With DFT (PBE), we obtain for a GeSiCSn(11-20) slab in R3m (film 5.6 angstroms in thickness) a density of states within about 0.2 eV of the Fermi energy of 0.423 states/eV per atom.